First-principles data

r2SCAN with HSE06 band edges gives a sulfur vacancy (V_S) in Hg2ZnS3 [Cmc21] (8b site (0.16, 0.18, 0.39), under growth conditions most favorable to the defect) a formation energy for EF in the middle of the band gap of 0.78 eV.
r2SCAN with HSE06 band edges gives antisite magnesium on the strontium sublattice (Mg_Sr) in SrMgB2O5 [P21/c] a no. of unpaired electrons for defect charge +1 of 1, a no. of unpaired electrons for defect charge 0 of 0.00 and a no. of unpaired electrons for defect charge -2 of 0.00.
r2SCAN+U predicts that the (100) Fe2TiO5 surface [C2/c] (terminated by O over Fe, O and TiO) has a local magnetic moment of the topmost Fe atoms of 3.75 Bohr magnetons.
r2SCAN with HSE06 band edges gives a fluorine vacancy (V_F) in ThNF [R-3m] a no. of unpaired electrons for defect charge +1 of 0.00, a no. of unpaired electrons for defect charge 0 of 1 and a no. of unpaired electrons for defect charge -1 of 0.00.
r2SCAN with HSE06 band edges predicts that carbon substituting for oxygen (C_O) in LiPrO2 [P21/c] (4e (0.41, 0.24, 0.98), under optimal growth conditions for forming this defect) (remark: further charges may be stable) has a charge-state -2 formation energy (EF at the VB maximum) of 9.69 eV.
r2SCAN with HSE06 band edges gives Zn on Ca's site in petedunnite (CaZnSi2O6) [C2/c] an E(0/-1) - E_VBM of 5.63 eV, an E_CBM - E(0/-1) of 0.54 eV, an E(-1/-2) - E_VBM of 5.80 eV and an E_CBM - E(-1/-2) of 0.38 eV.
r2SCAN with HSE06 band edges gives an oxygen vacancy (V_O) in (H3O)LiSO4 [Pna21] (Wyck. 4a, frac. coords. 0.01 0.3 0.47, most defect-favoring growth limit) (remark: further charges may be stable) a charge-state +2 formation energy (EF at the VB maximum) of -3.75 eV and a charge-state 0 formation energy (EF at the VB maximum) of 1.94 eV.
DFT (r2SCAN) predicts that diffusion of silicon-site germanium via silicon vacancies in 3C-SiC [F-43m] (q=0, unpaired electrons: 2) has a three-dimensional migration energy of 4.72 eV and a maximum saddle-point energy of jumps in which the solute moves of 4.38 eV.